Simulation summary

Compound, Space group, System, Theory, Remark, Substitution energy E_sub [eV]
Bi3S4, R-3m, "Se substituting for S (3-fold site), 1 in 16", r2SCAN+D3(BJ), -, 0.04
CaAg5F8, I-4, "Cl substituting for F (2-fold site), 1 in 16", SevenNet-0 (machine-learned potential), -, 0.95
tetragonal Hf3Cu, "P4/mmm, no. 123", "Zn(Cu), substituted fraction x = 1/8", BEEF-vdW, doubtful: it includes the strain energy of another functional's geometry, 0.03
L12 Fe3Pt, Pm-3m, "Au substituting for Fe, 1 in 24", DFT-r2SCAN, "doubtful: the cells may differ in a second way, such as a distortion that only some of them made, so their differences needn't come from the stated change", 0.30
4Hc-tantalum(IV) selenide, -, "I(Se) (site 2 of 4), substituted fraction x = 1/24", PET-OMAD-S (machine-learned potential), doubtful: it includes the strain energy of another functional's geometry, 0.26
Br5 Rb1 Sn2, "Fmmm, #69", "K substitutional on Rb, 1-in-4 replacement", DFT-r2SCAN, -, 0.15
rhombohedral SnSb2Te4, "R-3m, no. 166", "Pt(Sb), substituted fraction x = 1/8", DFT-PBEsol, doubtful: it includes the strain energy of another functional's geometry, 0.62
tetragonal Zr4NbAu3, "P4/mmm, no. 123", "Cd(Au) (8-fold site), substituted fraction x = 1/12", DFT-r2SCAN, -, 0.91
TlPbBr3, Cmcm, "S substituting for Br (2-fold site), 1 in 18", r2SCAN+rVV10, doubtful: it includes the strain energy of another functional's geometry, 2.47
cubic EuPt4In, "F-43m, no. 216", "Ba(Eu), substituted fraction x = 1/4", DFT-PBEsol, -, 1.21
trigonal Ca3AuAl3Ge2, "P31m, no. 157", "Tl(Al), substituted fraction x = 1/9", PET-MAD-S 1.6 (machine-learned potential), -, 0.66
tetragonal Mg2InBi, "P4/mmm, no. 123", "Sb(Bi), substituted fraction x = 1/8", WC, doubtful: it includes the strain energy of another functional's geometry, -0.13
rhombohedral La8As3Se5, "R-3m, no. 166", "I(Se) (site 1 of 3), substituted fraction x = 1/10", DFT-PBEsol, -, 1.64
A15 Nb3Rh, -, "Li(Rh), substituted fraction x = 1/8", PET-MAD-S 1.6 (machine-learned potential), -, 2.51
cubic MgYCu4, "F-43m, no. 216", "Pt(Cu), substituted fraction x = 1/16", DFT-HSE06, -, -1.61
tetragonal Pd2AuSn, "P4/mmm, no. 123", "Ga(Sn), substituted fraction x = 1/8", DFT-PBEsol, -, -0.24